Calculated properties

- low-cristobalite SiO<sub>2</sub>(101) (single-silanol coverage: 4.9 nm⁻²), band of the Hf-O stretch of OH bonded to Hf (mixed with the bend of OH bonded to Hf; the 2nd highest in wavenumber of 3 such; one mode per cell) at the reacting site before the step Hf-O-H* + GaMe3 → Hf-O-GaMe2* + CH4 (earlier: HfCl4 binds at O-H and loses Cl as HCl, then H2O replaces the grafted group's Cl with OH, releasing HCl (three times)), 1.6 nm² supercell: r²SCAN+rVV10 (remark: less sure, as it couples to atoms that were held) assigned motion's contribution to the vibrational band 52 %